Crystal	Symmetry	System	Theory	Remark	net magnetization [μB per atom]
AlPtFeMn	F-43m, no. 216	-	SCAN	-	1.01
VTiO4	Pc, no. 7	-0.75% axial strain in the [010] direction	DFT-PBEsol	-	0.17
AlFeBi2O6	R3, no. 146	under biaxial strain of +1% in the (0001) plane	PBEsol0	not the ground state	0.50
NbRuBa2O6	P4/mmm, no. 123	under biaxial strain of +3% in the (001) plane	DFT-PBE	-	0.14